Simulation summary

| compound | symmetry | case | method | result | expt. |
|---|---|---|---|---|---|
| CdP4 | P21/c | - | HSE06 | calculated lowest direct bandgap 1.248 eV | band gap = 1.0 eV (monoclinic) |
| SrGeP2 | I-42d | - | GW (G₀W₀@r²SCAN) | calculated lowest direct bandgap 2.097 eV | - |
| TiSeHI | R3m | - | PBE0 | calculated lowest direct bandgap 2.789 eV | - |
| NaAlSe2 (sodium aluminum selenide) | R-3m | - | BEEF-vdW | calculated lowest direct bandgap 2.130 eV | - |
| PbBi2TiO6 (lead bismuth titanium oxide) | R3 | keeping the PbBi2ZrO6 lattice | B3PW91 | calculated lowest direct bandgap 3.988 eV | - |
| Cd4SSe2Te | I-42m | - | HISS | calculated lowest direct bandgap 1.889 eV | - |
| MgCu2HfTe4 (magnesium copper hafnium telluride) | I-42m | -3% biaxial strain parallel to (001) | LC-ωPBE | calculated lowest direct bandgap 6.096 eV | - |
| Cd2Hg2ZnSe5 | Cm | +1.5% biaxial strain in the (001) plane, other dimensions held | HSE06 | calculated lowest direct bandgap 0.782 eV; elastic strain energy 4.386 meV/atom; mean in-plane stress σ∥ (positive = tensile) 1.627 GPa | - |